[r2SCAN+DMFT at 600 K] Ti4AlC3 (P63/mmc): DMFT absorption coefficient at 5000 nm = 27.3 per μm, theoretical paramagnetic-state gap in the dynamical mean-field theory calculation of optical properties = 0.0 eV, DMFT optical spectral weight below 0.5 eV relative to band theory = 97 %, reflectivity at 5000 nm (DMFT) = 84 %, solar absorptance α_s of a planar surface (DMFT) = 48.4 %